Computed values

At the PET-OMat-S (machine-learned potential) level, Ag2 Sr1 Y1 [No. 225] shows a Hill-averaged shear modulus G_H of 15.31 GPa, a Young's modulus E in the Hill approximation of 41.11 GPa, an elastic stiffness coefficient c11 of 63.86 GPa, an elastic stiffness coefficient c12 of 33.35 GPa, an elastic stiffness coefficient c44 of 15.35 GPa and a VRH Poisson's ratio of 0.343.
According to HSE, As1 Ga3 N2 [No. 156] ((10-10) biaxial strain, ε = -2%) has a cell volume per atom of 14 Å³/atom.
According to GGA-PBEsol, MgCdZn2TeSe3 [Cm] (remark: doubtful) has an orientationally averaged electronic relative permittivity ε_r,∞ of 7.120 and a mean long-wavelength refractive index of 2.668.
According to EAM (force field), Ti3Mo [Cmmm] has a bulk elastic modulus of 135 GPa.
At the GGA-PBEsol level, Ca1 F4 Hg1 [No. 123] shows a conduction-band effective mass of 0.48 m_e.
According to PET-OMat-S (machine-learned potential), MgHgZn2Te4 [P3m1] has a Hill-averaged shear modulus G_H of 15.91 GPa, a Young's modulus E in the Hill approximation of 41.76 GPa, an elastic stiffness coefficient c11 of 57.87 GPa, an elastic stiffness coefficient c12 of 27.69 GPa, an elastic stiffness coefficient c13 of 22.89 GPa and an elastic stiffness coefficient c33 of 72.16 GPa.
According to PET-MAD-S 1.6+D3(BJ) (machine-learned potential), ordered In0.875Al0.125P [No. 216] has a ΔE_f of -0.4 eV/atom.
According to EAM (force field), WTi5 [R32] has a cell volume per atom of 18 Å³/atom.